PET-OMAD-S+D3(BJ) (machine-learned potential) predicts that BiSb3Te6 in R3m has an E_form of -0.1 eV/atom.
GGA-PBE predicts that W2IrAg in Pmm2 has an E_form of 0.2 eV/atom.